The neutral Mg vacancy (next to 4 Mg, 8 Rh and 2 Si) in orthorhombic Mg2Rh3Si (Cmmm) (36-atom supercell, referenced to the pure elements) was studied in DFT-LDA (remark: doubtful: it includes the strain energy of another functional's geometry), where its formation energy E_f equals 3.33 eV.
Within r2SCAN meta-GGA, Te substituting for P (site 3 of 7) in Ga6Al2NP7 (R3m) (1 in 21) is found to have a lattice constant a of 3.817 Å, a unit-cell parameter c of 74.72 Å, a mean dopant–neighbour distance over the 4 closest atoms of 2.643 Å and a lattice volume change on a per-atom basis of 2.222 %.
Ge substituting for Sn in Rh2In2Sn (P4/mbm) (1 in 6) was studied in DFT (PBEsol), where its substitution energy E_sub equals 0.24 eV.
Within r2SCAN meta-GGA, the (100) monoclinic Hf2CuGe2 surface (C2/m) (8.9-Å-thick slab) is found to have an electronic DOS in a window of about ±0.2 eV centered on the Fermi energy of 0.537 states/eV per atom.
Sn substituting for Zn in Ca5Zn2Al (Fmmm) (1 in 8) was studied in HSE06 hybrid DFT (remark: doubtful), where its substitution energy E_sub equals -1.01 eV.
Within HSE06 hybrid DFT, Zn replacing Ge in orthorhombic Ti5Ge2Bi (Fmmm) (1 of 8 replaced) is found to have a substitution energy E_sub of 1.90 eV.
Bi replacing Ge (site 2 of 2) in orthorhombic Zn3Ga2Ge3N8 (Cmm2) (1 of 6 replaced) was studied in PET-OMat-S (machine-learned potential), where its substitution energy E_sub equals 3.77 eV.
monoclinic BiIn3Se6 (P21/m) was studied in DD-r2SCANH, where its calculated maximum bandgap in the neighbourhood of the Fermi energy equals 1.859 eV and its calculated highest occupied to lowest unoccupied eigenvalue gap equals 1.859 eV.